When the aqueous oxidation of the Si-Sb bond of SiF3-SbH2 (a cluster model of antimony-doped silicon) by peracetic acid (3 further explicit waters, etchant at 1 mol/L, multistep oxidation) is calculated with r²SCAN-D4/SMD//B3LYP-D4 (remark: this method missed its lab check), the ΔG$_{RC}$ relative to isolated reactants (T = 25 °C) is 28.6 kJ mol⁻¹, the Gibbs free energy of the first transition state (Si-O bond formation and H transfer) relative to the separated reactants at 25 °C is 32.4 kJ mol⁻¹, the ΔG(INT) vs. separated reactants (adduct, 25 °C) is 12.8 kJ mol⁻¹, the Gibbs energy of the second transition state relative to the separated reactants (Si-O forms, Sb-O forms, Si-Sb breaks, O-O breaks and H transfer, 25 °C) is 0.4 kJ/mol and the relative Gibbs energy of the post-reaction complex (25 °C, separated reactants as zero) is -407.9 kJ mol⁻¹.
We ran r²SCAN on an O atom (bonded to 3 In; to 2 In and 1 Zn without the defect; 3.91 Å from the defect) at interstitial H (charge +1; as a hydroxyl; nearest metals Zn at 2.4 Å, Zn at 2.4 Å, In at 2.6 Å, Ga at 2.7 Å and In at 2.9 Å) in amorphous phase of In-Ga-Zn-O with 5:1:6 cation stoichiometry (remark: not checked against measurements; a learned potential made the glass; without the cell's charged background, about 0.2 eV higher per unit of positive charge; with the core hole its sign may differ) and found that its initial-state contribution to the O 1s binding energy shift from the average over O atoms in the defect-free film is -0.05 eV and its initial-state ΔBE(O 1s) vs. the same atom without the defect is 0.29 eV.